First-principles data

| Crystal | Symmetry | Theory | Result | experimental value |
|---|---|---|---|---|
| orthorhombic TiCa<sub>7</sub>N<sub>6</sub> | Ibam, orthorhombic | r2SCAN shifted to the HSE06 gap | long-wavelength refractive index 2.35; ε<sub>∞</sub> 5.53; real part of the complex refractive index at 589 nm 2.53; long-wavelength Δn 0.070; birefringence at 589 nm 0.085; direct-transition absorption onset at α = 1 × 10⁴ cm⁻¹ 2.70 eV | - |
| tetragonal LaPO<sub>4</sub> | I4<sub>1</sub>/amd, tetragonal | r2SCAN shifted to the HSE06 gap | long-wavelength refractive index 1.72; ε<sub>∞</sub> 2.95; real part of the complex refractive index at 589 nm 1.73; long-wavelength Δn 0.073; birefringence at 589 nm 0.076; ν<sub>d</sub> 69 | LaPO4 (monazite, P21/c): refractive index 1.787 (at 589 nm, middle principal value) |
| triclinic Rb<sub>2</sub>(C<sub>6</sub>HO<sub>4</sub>Cl<sub>2</sub>)<sub>2</sub>(C<sub>6</sub>H<sub>2</sub>O<sub>4</sub>Cl<sub>2</sub>)·6H<sub>2</sub>O | P-1, triclinic | r2SCAN+rVV10 shifted to the HSE06 gap | long-wavelength refractive index 1.97; ε<sub>∞</sub> 3.90; real part of the complex refractive index at 589 nm 2.51; long-wavelength Δn 0.236; birefringence at 589 nm 0.656; direct-transition absorption onset at α = 1 × 10⁴ cm⁻¹ 2.03 eV | - |
| Tl2MoO2F4 | Ama2 | r2SCAN shifted to the HSE06 gap | long-wavelength refractive index 1.95; ε<sub>∞</sub> 3.80; real part of the complex refractive index at 589 nm 2.01; long-wavelength Δn 0.213; birefringence at 589 nm 0.243; ν<sub>d</sub> 24 | - |